Computed values

* Be2Cl3I (Cm): HSE06+D3 (remark: without LO-TO splitting) ω_max(Γ) 672 cm⁻¹
* CuYSe2 (#62): GGA-PBEsol (remark: without LO-TO splitting) ω_max(Γ) 251 cm⁻¹